With strained cells' stresses (r2SCAN+rVV10), we obtain for MgHg2Te3 (Imm2) (temperature: 600, bands: hse06, carriers: electrons, doping: 19) a longitudinal modulus CL as entered in AMSET of 59 GPa.

Calculations on AsBePSi (Cc, No. 9) with strained cells' stresses (r2SCAN) yield a longitudinal modulus CL as entered in AMSET of 185 GPa.

With strained cells' stresses (r2SCAN), we obtain for InO3Sc (P63cm, No. 185) a longitudinal modulus CL as entered in AMSET of 245 GPa.

Calculations on AlInSb2 (P-4m2, No. 115) with strained cells' stresses (r2SCAN) yield a longitudinal modulus CL as entered in AMSET of 85 GPa.

Calculations on Cd5S4Se (R3m, No. 160) with strained cells' stresses (r2SCAN+rVV10) yield a longitudinal modulus CL as entered in AMSET of 82 GPa.

Calculations on BrCd2Sb (I-42d, No. 122) with strained cells' stresses (r2SCAN) yield a longitudinal modulus CL as entered in AMSET of 38 GPa.

Calculations on AuGaTeSe (Cc) with strained cells' stresses (r2SCAN+rVV10) yield a longitudinal modulus CL as entered in AMSET of 53 GPa.

With strained cells' stresses (r2SCAN+rVV10), we obtain for AlGaSnTe (Cc, No. 9) a longitudinal modulus CL as entered in AMSET of 82 GPa.

With strained cells' stresses (r2SCAN), we obtain for AsP2Sr3 (P-62m, No. 189) a longitudinal modulus CL as entered in AMSET of 82 GPa.

Calculations on Ga4SnO8 (C2/m) with strained cells' stresses (r2SCAN) yield a longitudinal modulus CL as entered in AMSET of 262 GPa.

Calculations on BaCu2S4Sn (P3121, No. 152) with strained cells' stresses (r2SCAN+rVV10) yield a longitudinal modulus CL as entered in AMSET of 100 GPa.

Calculations on OsSbTe (P21/c, No. 14) with strained cells' stresses (r2SCAN+rVV10) yield a longitudinal modulus CL as entered in AMSET of 251 GPa.

Calculations on CaIn2P2 (P63/mmc, No. 194) (temperature: 600, carriers: electrons, doping: 19) with strained cells' stresses (r2SCAN+rVV10) yield a longitudinal modulus CL as entered in AMSET of 116 GPa.

Calculations on Bi2OSe2 (P4/nmm, No. 129) (temperature: 900, bands: hse06, carriers: holes, doping: 19) with strained cells' stresses (r2SCAN+rVV10) yield a longitudinal modulus CL as entered in AMSET of 98 GPa.

With strained cells' stresses (r2SCAN), we obtain for RbSb (P212121, No. 19) a longitudinal modulus CL as entered in AMSET of 20 GPa.

With strained cells' stresses (r2SCAN+rVV10), we obtain for Cd4Se5Zn (R3m, No. 160) a longitudinal modulus CL as entered in AMSET of 77 GPa.

Calculations on Br2GeSr3 (Immm, No. 71) with strained cells' stresses (r2SCAN) yield a longitudinal modulus CL as entered in AMSET of 47 GPa.

Calculations on Bi3S6Y (P21/m, No. 11) with strained cells' stresses (r2SCAN+rVV10) yield a longitudinal modulus CL as entered in AMSET of 73 GPa.